Q: What does r²SCAN give for the (10-10) facet of MoAs (space group P-6m2)?
A: The surface formation energy is 1.86 J m-2.

Q: What does r2SCAN+rVV10 give for the (100) surface of Mg2PdTe2 (space group I-42d)?
A: The surface formation energy is 0.61 J m-2.

Task: estimate the r2SCAN+rVV10 result for the (01-16) facet of Ca2SeS (space group P3m1) (remark: may be polar).
Answer: surface formation energy 0.85 J m-2

Task: estimate the r²SCAN result for the (123) facet of BaCrO4 (space group I41/a) (spin-restricted).
Answer: surface formation energy 0.44 J m-2